First-principles data

| compound | space group | case | functional | result |
|---|---|---|---|---|
| BaPtAs | P-6m2 | - | r2SCAN+rVV10 | average volume per atom 25.6 Å3/atom |
| Cs3Au3Sb2 | R-3m | - | HSE06 hybrid DFT | calculated minimum vertical gap between the valence and conduction bands 1.84 eV |
| CuCNO | Cmcm | - | r2SCAN+rVV10 | average volume per atom 12.4 Å3/atom |
| ScNb2Al | F-43m | - | r2SCAN+rVV10 | net magnetization 0.00 μB per atom |
| Na2NiTe2 | Cmc21 | gap: own, wavelength: 2000, thickness: 500 | r2SCAN with independent particles and r2SCAN's gap, at 2000 nm | real part of the complex refractive index at 2000 nm 3.25; optical anisotropy Δn (2000 nm) 1.048 |
| K2MnTe2 | Ibam | - | r2SCAN+rVV10, averaged at 300 K | average effective mass of holes 4.52 m_0 |
| La7Cu | P-6m2 | - | r2SCAN meta-GGA | ρ 6.00 g/cm^3; cohesion energy 3.92 eV atom⁻¹; Fermi-level density of states 0.931 per eV per atom |
| Y2Ru3Si5 | Ibam | - | GGA-PBEsol | mean linear thermal expansion coefficient at 300 K (full QHA, PBEsol) 8.0 ppm/°C; magnitude ratio of negative to positive mode contributions to the CTE at 300 K (PBEsol) 0.0 % |